With PBEsol+D3(BJ), we obtain for a free-standing 2D crystal of InGaTe₂ (two layers, turned 180°, Te over Ga) (remark: doubtful) an ionization potential of 4.77 eV.

With LDA+SOC, we obtain for a free-standing 2D crystal of ZrS₂ (two layers, parallel, S over Zr) an ionization potential of 6.47 eV.

Calculations on a free-standing 2D crystal of MoSeTe (two layers, turned 180°, Te over Mo) with HSE06 hybrid DFT (remark: doubtful) yield an ionization potential of 5.85 eV.

With HSE06 hybrid DFT, we obtain for a sheet of MoTe2 (two layers, turned 180°, Te over a hollow) an ionization potential of 5.22 eV.

Calculations on a free-standing 2D crystal of BiSbSe₃ with r2SCAN+rVV10 (remark: doubtful) yield an ionization potential of 5.83 eV.

Calculations on a free-standing 2D crystal of CdI₂ with HSE06 hybrid DFT yield an ionization potential of 7.17 eV.

With r2SCAN+D3(BJ), we obtain for a free-standing 2D crystal of Al₂SeS (two layers, turned 180°, Se over S) an ionization potential of 6.08 eV.

Calculations on a sheet of MoS2 (two layers, turned 180°, S over S) with HSE06 hybrid DFT yield an ionization potential of 6.14 eV.

With r2SCAN+D4, we obtain for a free-standing 2D crystal of InGaS₂ (two layers, turned 180°, S over S) (remark: doubtful) an ionization potential of 6.10 eV.

Calculations on a free-standing 2D crystal of WSeTe with LAK (remark: doubtful) yield an ionization potential of 4.52 eV.

Calculations on a free-standing 2D crystal of SnSe₂ (two layers, turned 180°, Se over Se) with r2SCAN meta-GGA yield an ionization potential of 6.26 eV.

With r2SCAN+rVV10, we obtain for a free-standing 2D crystal of SbBiSeTe₂ (two layers, parallel, Te over Te) (remark: doubtful) an ionization potential of 5.16 eV.

With HSE06 hybrid DFT, we obtain for a sheet of GaSe (two layers, turned 180°, Se over Se) an ionization potential of 6.07 eV.

Calculations on a free-standing 2D crystal of Bi₂S₃ with PBE+D3(BJ) yield an ionization potential of 6.42 eV.

Calculations on a free-standing 2D crystal of Bi₂Se₂Te (two layers, parallel, Se over Se) with PBE0@PBE yield an ionization potential of 6.26 eV.

With HSE06@PBE, we obtain for a free-standing 2D crystal of Al₂TeSe (two layers, turned 180°, Se over a hollow) (remark: doubtful) an ionization potential of 5.46 eV.